Q: What does r²SCAN give for the ordered In0.6Al0.4As0.2Sb0.8 (100) surface (No. 119) (slab thickness = 4.5 Å)?
A: The ionization energy is 4.9 eV.